At the r²SCAN+rVV10 level, initially unpassivated 4H-SiC(11-20) with 7.5 nm⁻² adsorbed H (1.07 nm² supercell) (remark: from a provisional projection) shows a pre-modification mean ICOHP of the back bonds to Si that survive, at surface C that becomes bonded to 1 added H of -8.57 eV and an ICOHP_avg,after of retained C–Si back bonds for surface C coordinated by 1 added H of -7.21 eV.